Calculated properties

compound	case	functional	remark	out-of-plane strain in the film's middle (relative to the bulk at the same in-plane lattice) [%]
short-circuited RuAl/KNbO3/RuAl (001) heterostructure with Ru-terminated RuAl and with KNbO3 in the tetragonal P4mm phase	16 cation planes thick, ending in NbO2 below and KO above, CsCl-type RuAl strained to fit the film, abrupt single-domain model, polarized away from the top interface	r2SCAN+rVV10	not checked against measurements; the electrode is strained by up to 5.8%	-0.5